First-principles data

Task: estimate the RPBE ΔSCF on r2SCAN+rVV10 geometries result for a surface Pd atom (bonded to 9 Pd, and to Ru of the adsorbate; 0.1 Å above the adsorbate-free surface's top heavy atom; one of 2 alike) beside intact adsorbed Ru(EtCp)2 on Pd(111) (clean surface) (adsorbed at an areal density of 0.95/nm²) (remark: its lab check passed, but had no case like this; partly dissociated, with a bond stretched by over 18%).
Answer: Pd 3d5/2 core-level binding energy (CLBE, Fermi-level reference, aligned to one measured peak) 335.10 eV and XPS chemical shift of Pd 3d5/2 from the substrate component 0.01 eV